DFT results

MgZnO2 (space group Pmc21), germanium on the magnesium site, alloy with an ordered atomic arrangement / DD-RSH-CAM (remark: this charge state isn't settled) / distance from the Ge atom to its nearest neighbour, O (charge +2): 1.76 Å / displacement of the Ge atom from the lattice site (charge +2): 0.03 Å / distance from the Ge atom to its nearest neighbour, O (charge 0): 1.89 Å / displacement of the Ge atom from the lattice site (charge 0): 0.04 Å